First-principles data

Formula	Space group	System	Functional	Calculated band gap [eV]
Ta<sub>3</sub>Li<sub>2</sub>	I4/mmm, no. 139	-	BEEF-vdW	0.00
PbCdSe<sub>2</sub>	P-4m2, no. 115	-	hybrid DFT (HSE06)	1.37
Li6NBr3	P-3m1	on the lattice of Li6NCl3	DFT (r2SCAN)	2.49
BaZnSi<sub>3</sub>	I4mm, no. 107	at the lattice parameters of BaZnAl<sub>3</sub>	MS-PBEl	0.00
CuAgZnGeS<sub>4</sub>	I-4, no. 82	at the lattice parameters of CuAgZnSnS<sub>4</sub>	hybrid DFT (HSE06)	1.36
Zr<sub>2</sub>N<sub>2</sub>O	C2/m, no. 12	-	hybrid DFT (HSE06)	3.29
MgAg2SnSe4	P-42m	-	hybrid DFT (HSE06)	0.94
ordered AgInSe<sub>0.5</sub>S<sub>1.5</sub>	C2, no. 5	(001) plane strained biaxially by +1%	GLLB-SC	1.28